DFT results

1. germanium (Ge), Sr_Ge: DD-RSH-CAM (remark: a further charge may be stable; this method missed its lab check) highest stable charge 0.00 e, lowest stable charge -2 e
2. trigonal tellurium (P3121, trigonal), F_i: DD-RSH-CAM (remark: a lower state may be missing; this method missed its lab check) highest stable charge 1 e, lowest stable charge -1 e
3. rhombohedral YOF (R-3m), Zn on Y's site: r2SCAN with HSE06 band edges (remark: a further charge may be stable; this method missed its lab check) highest stable charge 1 e, lowest stable charge -1 e
4. gallium(III) phosphide (GaP), Sb_Ga: r2SCAN with HSE06 band edges highest stable charge 2 e, lowest stable charge -1 e
5. In4AsP3 (P-43m), interstitial Na, an ordered alloy: r2SCAN+rVV10 with HSE06 band edges (remark: a lower state may be missing) highest stable charge 1 e, lowest stable charge 0.00 e
6. ferroelectric LiTaO3 (R3c), Ti on Li's site: DD-RSH-CAM (remark: this method missed its lab check) highest stable charge 3 e, lowest stable charge -1 e
7. ferroelectric orthorhombic hafnium dioxide, B_Hf: r2SCAN with HSE06 band edges (remark: the carriers may be the host's own; a charge may not be stable; this method missed its lab check) highest stable charge 3 e
8. MgO (Fm-3m), As on O's site: DD-RSH-CAM (remark: a further charge may be stable; this method missed its lab check) highest stable charge 5 e, lowest stable charge -1 e